DFT results

## ullmannite (NiSbS)
r²SCAN results
density of electronic states g(E) within roughly 0.4 eV on either side of the Fermi level: 0.455 states/eV per atom

## otavite (CdCO3) (R-3c), B substituting for C, 16.7% B
PBEsol results
lattice parameter a: 4.960 Å
lattice parameter c: 16.21 Å
avg. dopant–NN distance (3 neighbors): 1.372 Å
atomic volume change ΔΩ/Ω0: 0.183 %

## TiNbO4 (Imm2, No. 44)
r²SCAN results
E_f: -2.97 eV per atom

## L12 TiPd3 (Pm-3m, No. 221), (111) surface plane, slab thickness = 8.9 Å
PBE results
density of electronic states g(E) within roughly 0.2 eV on either side of the Fermi level: 0.449 states/eV per atom

## Ba2PbTiO6 (P4mm, No. 99), Pb_Ba⁰ center, 40-site supercell
HSE06 results
calculated widest gap in the density of states around EF: 2.306 eV
calculated highest occupied to lowest unoccupied eigenvalue gap: 2.306 eV

## Ti2NbAl3 (P-3m1, No. 164), (10-10) surface plane, slab thickness = 15.6 Å
PBE results
vacuum work function: 4.04 eV

## Hf3ZrO8 (P1)
r²SCAN+D3(BJ)-ATM results
volume: 11.1 Å³/atom

## TiCrSe2 (P-3m1, No. 164)
PBEsol results
magnetization M: 0.86 μB/atom

## ordered W0.5Mo0.5Si2 (P4/mmm, No. 123), Si_Mo⁰ center, 24-site supercell
PBEsol results
mean outward NN displacement Δr around the defect: 0.026 Å
maximum change in position of a host atom: 0.035 Å

## ZnSn3O4 (I4mm, No. 107), two-dimensional structure, 3 ML
PBE+D3(BJ)+U results
electron effective mass: 1.07 m0

## PdAl2 (Fm-3m)
r²SCAN results
lattice parameter a: 5.901 Å
mass density: 5.185 g/cm3
mean NN distance: 2.555 Å
shortest interatomic distance d_min: 2.555 Å

## MoSi2-type Ti2Zn (I4/mmm), neutral Ti vacancy, 27-atom cell
PBEsol results
density of electronic states g(E) within roughly 0.4 eV on either side of the Fermi level: 0.979 states/eV per atom